First-principles data

NiFe2(PO4)2 (P21/c), at 300 K / r2SCAN+U / frequency below which heat is carried (50%): 67 cm-1 / frequency below which heat is carried (90%): 154 cm-1
α-MoSi$_2$, at 300 K / r²SCAN / frequency below which heat is carried (50%): 180 cm-1 / frequency below which heat is carried (90%): 320 cm-1
CsCr$_5$Se$_8$ (C2/m), at 300 K / r²SCAN / frequency below which heat is carried (50%): 55 cm-1 / frequency below which heat is carried (90%): 118 cm-1
BaMnRhO$_6$ (P312), at 600 K / r²SCAN / frequency below which heat is carried (50%): 68 cm-1 / frequency below which heat is carried (90%): 293 cm-1
CuAu-type In$_{0.5}$Ga$_{0.5}$As, at 300 K / r2SCAN+rVV10 / frequency below which heat is carried (50%): 45 cm-1 / frequency below which heat is carried (90%): 102 cm-1
MgSnTeO$_6$ (P321), at 600 K / r²SCAN / frequency below which heat is carried (50%): 62 cm-1 / frequency below which heat is carried (90%): 131 cm-1
3R-MoSeS (R3m), at 300 K / r2SCAN+rVV10 / frequency below which heat is carried (50%): 81 cm-1 / frequency below which heat is carried (90%): 142 cm-1
Hg$_3$BeTe$_4$ (P$\bar{4}$3m), at 300 K / r2SCAN+rVV10 / frequency below which heat is carried (50%): 21 cm-1 / frequency below which heat is carried (90%): 59 cm-1